monoclinic Fe6Co4NiPd (C2/m, no. 12) | PBEsol | frequency of the lowest Γ-point optical mode (negative values denote imaginary frequencies): -87.16 cm⁻¹
tetragonal TiNi4Al5 (P4/mmm, no. 123) | PET-OMat-S (machine-learned potential) | frequency of the lowest Γ-point optical mode (negative values denote imaginary frequencies): 91.82 cm⁻¹
tetragonal PtNiCu6 (P4/mmm, no. 123) | EAM (force field) | frequency of the lowest Γ-point optical mode (negative values denote imaginary frequencies): 104.5 cm⁻¹
monoclinic Zr2TiS6 (C2/m, no. 12) | r²SCAN+rVV10 | frequency of the lowest Γ-point optical mode (negative values denote imaginary frequencies): 53.48 cm⁻¹
tetragonal MgAg2SiS4 (P-42m, no. 111) | PET-OMat-S (machine-learned potential) | frequency of the lowest Γ-point optical mode (negative values denote imaginary frequencies): 37.53 cm⁻¹
tetragonal Cs4BaSr3Bi4 (I-42m, no. 121), +1.6% biaxial strain in the (001) plane | r2SCAN | frequency of the lowest Γ-point optical mode (negative values denote imaginary frequencies): 22.95 cm⁻¹
CdZn2O3 (Imm2) | r2SCAN | frequency of the lowest Γ-point optical mode (negative values denote imaginary frequencies): 77.56 cm⁻¹ | lattice thermal conductivity (κ_xx + κ_yy + κ_zz)/3 at 300 K: 16.12 W m-1 K-1 | lattice thermal conductivity (κ_xx + κ_yy + κ_zz)/3 at 300 K with one isotope per element: 17.00 W m-1 K-1
TiIrAl4 (Cmmm) | PBEsol | frequency of the lowest Γ-point optical mode (negative values denote imaginary frequencies): -62.31 cm⁻¹
tetragonal Cu2PS4 (I-42m, no. 121), +1.2% biaxial strain in the (001) plane | SevenNet-l3i5 (machine-learned potential) | frequency of the lowest Γ-point optical mode (negative values denote imaginary frequencies): 69.66 cm⁻¹
cubic AgSeF6 (Fm-3m, no. 225) | PBEsol | frequency of the lowest Γ-point optical mode (negative values denote imaginary frequencies): 31.09 cm⁻¹
anti-ThCr2Si2-type La2BiO2, +3.38% shear strain between [001] and [100] | r2SCAN | frequency of the lowest Γ-point optical mode (negative values denote imaginary frequencies): 56.99 cm⁻¹
epsilon-TaN (P-62m, no. 189), at 6 GPa | HSE06 | frequency of the lowest Γ-point optical mode (negative values denote imaginary frequencies): 156.4 cm⁻¹
MoV4 (I4/m) | r2SCAN | frequency of the lowest Γ-point optical mode (negative values denote imaginary frequencies): 202.2 cm⁻¹
alpha-SrSiO3 (C2/c), +3.6% biaxial strain in the (001) plane | PBEsol | frequency of the lowest Γ-point optical mode (negative values denote imaginary frequencies): 77.42 cm⁻¹ | ε_∞ (isotropic average): 2.768 | long-wavelength index of refraction (isotropic average): 1.664 [experiment: unstrained SrSiO3 (C2/c): refractive index 1.599 (at 589 nm, in the basal plane)]
cubic BaSrAuP (F-43m, no. 216) | PBEsol | frequency of the lowest Γ-point optical mode (negative values denote imaginary frequencies): 68.83 cm⁻¹ | optical birefringence (extraordinary minus ordinary): 0.000
wurtzite AlN (P63mc) | r²SCAN+D3(BJ) | frequency of the lowest Γ-point optical mode (negative values denote imaginary frequencies): 249.5 cm⁻¹ | ε_∞ (isotropic average): 4.186 | long-wavelength index of refraction (isotropic average): 2.046 | optical birefringence (extraordinary minus ordinary): 0.047 [experiment: electronic permittivity 4.6, refractive index 2.15 (wurtzite, 300 K, infrared)]
hexagonal close-packed Al, +0.8% uniaxial strain along [0001] | HSE06 | frequency of the lowest Γ-point optical mode (negative values denote imaginary frequencies): 138.1 cm⁻¹
rhombohedral CdHg2Mg2Te5 (R3m, no. 160) | PBEsol | frequency of the lowest Γ-point optical mode (negative values denote imaginary frequencies): 18.05 cm⁻¹
monoclinic CdAl2Te2Se2 (C2, no. 5) | PET-OMat-S (machine-learned potential) | frequency of the lowest Γ-point optical mode (negative values denote imaginary frequencies): 51.02 cm⁻¹
tetragonal Ti4GaGe (P4/mmm, no. 123) | PBEsol | frequency of the lowest Γ-point optical mode (negative values denote imaginary frequencies): 129.1 cm⁻¹ | phonon contribution to the basal-plane electrical resistivity at 300 K: 45.74 μΩ·cm | phonon contribution to the c-axis resistivity at 300 K: 78.74 μΩ·cm | electron-phonon coupling parameter: 0.307 | electron mean free path at 300 K: 5.381 nm
rhombohedral Sn7Si (R3m, no. 160), +0.75% biaxial strain in the (11-20) plane | PBEsol | frequency of the lowest Γ-point optical mode (negative values denote imaginary frequencies): 29.04 cm⁻¹
In3GaP3As (Amm2), +3% biaxial strain in the (001) plane, other dimensions held | r2SCAN | frequency of the lowest Γ-point optical mode (negative values denote imaginary frequencies): 56.96 cm⁻¹
rhombohedral Ga5PAsSb3 (R3m, no. 160), +1.6% biaxial strain in the (10-10) plane, other dimensions held | PBEsol | frequency of the lowest Γ-point optical mode (negative values denote imaginary frequencies): 35.02 cm⁻¹
Heusler MnCo2Sb (Fm-3m) | PET-OMat-S (machine-learned potential) | frequency of the lowest Γ-point optical mode (negative values denote imaginary frequencies): 189.4 cm⁻¹
cubic NbV3C4 (Pm-3m, no. 221) | PBEsol | frequency of the lowest Γ-point optical mode (negative values denote imaginary frequencies): 214.5 cm⁻¹
tetragonal MgCl2 (P4_2/mnm, no. 136) | r2SCAN | frequency of the lowest Γ-point optical mode (negative values denote imaginary frequencies): 25.46 cm⁻¹
NiAs-type ScTe (P63/mmc), +2% uniaxial strain along [1-100], other dimensions held | PBEsol | frequency of the lowest Γ-point optical mode (negative values denote imaginary frequencies): 116.7 cm⁻¹
tetragonal V2Te (P4/nmm, no. 129), on the lattice of Ta2Te | HSE06+D3(BJ) (remark: doubtful: a control may not isolate what it is meant to, or may not be quite as described) | frequency of the lowest Γ-point optical mode (negative values denote imaginary frequencies): 12.95 cm⁻¹
Ni3In2Ge (P6/mmm), -2.4% biaxial strain in the (11-20) plane, other dimensions held | HSE06 | frequency of the lowest Γ-point optical mode (negative values denote imaginary frequencies): 36.46 cm⁻¹
CoAuP (P4/nmm) | LDA | frequency of the lowest Γ-point optical mode (negative values denote imaginary frequencies): 68.67 cm⁻¹
cubic Er2CuAu (Fm-3m, no. 225) | PBEsol | frequency of the lowest Γ-point optical mode (negative values denote imaginary frequencies): 71.77 cm⁻¹
cubic YZrF6 (Fm-3m, no. 225), on the lattice of ScZrF6 | r2SCAN | frequency of the lowest Γ-point optical mode (negative values denote imaginary frequencies): -116.7 cm⁻¹